DFT results

Q: What does r²SCAN give for Al2 Cu5 Pd1 [Pbam, #55]?
A: The formation energy is -0.29 eV per atom.

Q: What does r2SCAN+rVV10 give for LiMgIn [P63/mmc]?
A: The formation energy is -0.20 eV per atom.

Task: estimate the r²SCAN result for Pr3GaGe3 [Imm2].
Answer: formation energy -0.87 eV per atom

Task: estimate the r2SCAN+rVV10 result for Bi2 O5 Rb2 [P4/mmm, #123].
Answer: formation energy -1.35 eV per atom

Q: What does r²SCAN give for Ca1 Mn4 Si4 Zr1 [P4/mmm, #123]?
A: The formation energy is -0.51 eV per atom.

Task: estimate the r2SCAN+rVV10 result for Ag3 Sn1 Te3 [R-3, #148].
Answer: formation energy -0.04 eV per atom

Q: What does r2SCAN+rVV10 give for In4 O11 Y4 [P1, #1]?
A: The formation energy is -2.78 eV per atom.

Task: estimate the r²SCAN result for Al1 Pd1 Sc2 [Fm-3m, #225].
Answer: formation energy -0.65 eV per atom

Task: estimate the HSE result for S3 Sn2 Tl2 [C2/c, #15].
Answer: formation energy -0.42 eV per atom

Task: estimate the r²SCAN result for gold(III) phosphate [C2/c, #15].
Answer: formation energy -1.44 eV per atom

Q: What does r²SCAN give for Al3 Cu1 Y2 [Cm, #8]?
A: The formation energy is -0.50 eV per atom.

Task: estimate the r²SCAN result for O20 Sn9 Ti1 [Cmmm, #65].
Answer: formation energy -2.00 eV per atom

Task: estimate the r²SCAN result for La2 Nb1 O10 Rb1 Ti2 [P4mm, #99].
Answer: formation energy -3.34 eV per atom

Task: estimate the r²SCAN result for Sm1 Sn1 Zr1 [I4/mmm, #139].
Answer: formation energy -0.68 eV per atom

Task: estimate the r2SCAN+rVV10 result for Heusler MgNi2Sb.
Answer: formation energy -0.21 eV per atom

Q: What does r2SCAN+rVV10 give for Ag1 Al1 Hg2 Se4 [I-42m, #121]?
A: The formation energy is -0.47 eV per atom.

Task: estimate the r²SCAN result for Bi1 Zr5 [Cmmm, #65].
Answer: formation energy -0.16 eV per atom

Task: estimate the r2SCAN+rVV10 result for Sb4 Sc5 Se1 [R-3m, #166].
Answer: formation energy -1.27 eV per atom

Q: What does r2SCAN+rVV10 give for Bi6 O12 W1 [R-3, #148]?
A: The formation energy is -1.59 eV per atom.

Q: What does HSE give for Ge1 O4 Sn1 [P21/c, #14]?
A: The formation energy is -1.65 eV per atom.

Task: estimate the r2SCAN+rVV10 result for Cd1 Cs1 Pr1 Te3 [Cmcm, #63].
Answer: formation energy -1.32 eV per atom

Q: What does HSE give for Cd3 Hg1 Te4 [I-42m, #121]?
A: The formation energy is -0.51 eV per atom.

Task: estimate the r2SCAN+rVV10 result for Al3 Ba1 Si1 [I4mm, #107].
Answer: formation energy -0.29 eV per atom

Q: What does r²SCAN give for Bi1 O4 Zr1 [P-1, #2]?
A: The formation energy is -2.38 eV per atom.